Calculated properties

r2SCAN meta-GGA predicts that nitrogen incorporated on the oxygen sublattice (N_O) (site 1 of 6) in CdHg₂SeO₆ (P1̄) (site fraction 1/24) has a substitution energy E_sub of 4.5 eV. r2SCAN meta-GGA predicts that CaFeC (100) (P4/nmm) (12.0 Å thick) has an average nearest-neighbour interatomic distance of 2.187 angstrom, a film thickness measured between the outermost atomic centers of 10.36 angstrom and a separation of the closest pair of atoms of 1.818 angstrom. PET-OMat-S+D3(BJ) (machine-learned potential) gives BaAg2SnS2Se2 (C2) a compression modulus of 38 GPa. r2SCAN meta-GGA predicts that Sn₂PN₃ (P2₁) has a mean nearest-neighbour (NN) separation for nitrogen of 1.542 angstrom and a mean nearest-neighbour (NN) separation for phosphorus of 1.711 angstrom. r2SCAN+D3(BJ) gives chlorine incorporated on the bromine sublattice (Cl_Br) in YHBrI (P6₃mc) (site fraction 1/8) a lattice parameter along the a axis of 3.901 angstrom, a c-axis lattice parameter of 14.72 angstrom, an average bond length at the dopant site (6 nearest neighbors) of 2.818 angstrom and a per-atom volume change ΔV/V0 of -0.543 %. PET-MAD-S 1.6 (machine-learned potential) predicts that MgLaY (I4mm) has a softest optical mode frequency at q = 0 (negative if unstable) of 95.07 cm⁻¹. DFT (PBEsol) predicts that the (11-20) surface of Ti4CrAlC2 (P-6m2) (4.5 Å film) has a surface energy σ of 2.5 J/m². PBEsol+DMFT predicts that KNiIrCl₆ (P312) has a max. long-lived d moment (PM state) of 1.887 Bohr magnetons and a highest instantaneous on-site magnetic moment of the d electrons of 1.919 Bohr magnetons. DFT (PBEsol) gives a neutral germanium vacancy (V_Ge) in nickel digermanide (Fm3̄m) (24-atom cell, Ge-rich growth conditions) an E_f of 1.0 eV. HSE06 hybrid DFT predicts that antimony incorporated on the tin sublattice (Sb_Sn) (next to 4 Ge) in Sn₂Si₄CGe₅ (R3) (25% Sb-doped) has a DOS within ~0.4 eV of EF of 0.213 states/eV per atom. HSEsol gives Nb₃WMo₂ (100) (Cmmm) (4.5 Å thick) (remark: doubtful: the cells may differ in a second way, such as a distortion that only some of them made, so their differences needn't come from the stated change) a WF of 4.5 eV. r2SCAN meta-GGA gives a neutral germanium vacancy (V_Ge) in YCoGe (P4/nmm) (cell size N_atoms = 24) a DOS within ~0.4 eV of EF of 0.691 states/eV per atom.